DFT results

crystal & symmetry & case & measured & functional & remark & electron effective mass m* [m0] \\
\hline
4H-silicon carbide & - & (0001)-plane biaxial strain: -0.8% & unstrained SiC (4H, P63mc): electron mass 0.36 m_e (300 K) & GFN1-xTB (tight binding) & - & 0.53 \\
triclinic S$_4$Se$_2$Zr$_3$ & #2 & (001)-plane biaxial strain: +0.5% & - & DFT (PBEsol) & doubtful & 0.57 \\
rhombohedral boron sulfide & #167 & - & - & r2SCAN+rVV10 & - & 0.38 \\
Ga4AlAs5 & I-4 & - & - & DFT (PBE) & - & 0.05 \\